Within r2SCAN+rVV10//rev-vdW-DF2, the dissociation of adsorbed PFO into adsorbed PF and O on Rh(100) (remark: not checked against measurements) is found to have a reaction energy (each species adsorbed separately) of -0.40 eV.

Within rev-vdW-DF2//r2SCAN+rVV10, the etch step H(g) → H (on the site's own Ge), with the surface's Ge-Ge parted (the first reaction of H• near the Ge-Ge back bond of (*Ge)(*GeF)GeF2; once the site has reacted with 1 F2) on Ge(110) with one F on each top Ge atom (lateral cell area of 1.36 nm²) (remark: not checked against measurements) is found to have a reaction energy (from the separated reactants to the product) of -1.60 eV.

Within r2SCAN+rVV10, the reaction B(C2H5)2* → BH(C2H5)* + C2H4(g) (β-hydride elimination; the group's β H atom goes to the B atom that bore the alkyl) at the two atoms of one dimer (Si-B(C2H5)2 and Si-H) on otherwise H-terminated Si(001)-(2×1) (periodic cell with a 2.36 nm² cross section) (remark: not checked against measurements) is found to have a reaction energy (to the separated products) of 1.71 eV.

Within optB88-vdW//rev-vdW-DF2, CH₃O(ads) → HCHO(ads) + H(ads) on RuAl(110) with mixed Al/Ru termination (remark: not checked against measurements) is found to have a reaction energy (each species adsorbed separately) of 0.00 eV.